Calculated properties

Within PBE+D3(BJ), a 2D sheet of indium monosulfide (2L, θ = 180°, S atop S) is found to have a cell parameter a of 3.857 Å, a mean nearest-neighbour distance of 2.529 Å, a distance between the outermost atomic planes of 13.98 Å and a center-to-center interlayer distance of 8.794 Å.
ScInO₃ (space group #164) (superlattice with 2/2 periodicity) was studied in PBEsol, where its crystal density equals 5.929 g/cm³, its mean nearest-neighbour distance equals 2.125 Å, its cell parameter a equals 3.376 Å, its c-axis length equals 11.79 Å, its mean nearest-neighbour (NN) distance of scandium for a coordination number of 7 equals 2.232 Å and its mean nearest-neighbour (NN) distance of indium for a coordination number of 7 equals 2.284 Å.